Simulation summary

When Sr2La2CoTe2O12 [R-3] is calculated with MACE-MPA-0 (machine-learned potential), the C44 is 39.65 GPa, the maximum zone-centre vibrational frequency of the computational cell is 664.9 cm⁻¹, the ν_H is 0.305, the aggregate compressional wave velocity V_P is 5.091 km/s, the polycrystalline transverse sound velocity is 2.698 km/s and the Debye characteristic temperature from elastic data is 377.1 K.